Simulation summary

With DFT-r2SCAN, we obtain for LiSmP4O12 (C2/c, monoclinic) a mean net atomic charge of Li from Bader analysis of 0.91 e, a mean net atomic charge of Sm from Bader analysis of 2.40 e, a mean net atomic charge of P from Bader analysis of 3.89 e and a mean net atomic charge of O from Bader analysis of -1.57 e.
Calculations on Rb3La3USe8 (R-3m, rhombohedral) with r²SCAN+rVV10 yield an enthalpy of formation of -2.0 eV per atom.
With DFT-r2SCAN, we obtain for K2CuFe(CN)6 (C2/m, monoclinic) a logarithmic derivative of the magnetic moment with respect to volume of 0.16 and a hydrostatic bulk modulus of 29.5 GPa.
Calculations on Cs2NpCl4F2 (I4/mmm, tetragonal) with r²SCAN+U yield a mean net atomic charge of Cs from Bader analysis of 0.90 e, a mean net atomic charge of Np from Bader analysis of 2.50 e, a mean net atomic charge of Cl from Bader analysis of -0.72 e and a mean net atomic charge of F from Bader analysis of -0.71 e.
With DFT-r2SCAN, we obtain for AgS (Cmcm, orthorhombic) a worst-axis ρ0λ of 276 ×10⁻¹⁶ Ω m².
With DFT-r2SCAN, we obtain for Ca2Ag2In (C2/c) (remark: metallic, and in good metals electrons carry most of the heat) a bulk modulus divided by modulus of rigidity of 2.55, a speed of sound (longitudinal) of 3.65 km s⁻¹, a sound velocity vT (shear mode) of 1.85 km s⁻¹, a vm of 2.08 km s⁻¹, a ΘD of 211 K and a glass limit of κ_lat of 0.48 W/(m K).
Calculations on Sc2ZrNiCu2Al3 (Amm2) with DFT-r2SCAN yield a minimum Ni–Al interatomic distance of 2.50 Å, a minimum Cu–Al interatomic distance of 2.55 Å, a minimum Sc–Ni interatomic distance of 2.70 Å and a minimum Zr–Ni interatomic distance of 2.71 Å.
With DFT-r2SCAN, we obtain for CaLa2SnO6 (R3, rhombohedral) a splitting of the top two valence bands of 0.18 eV.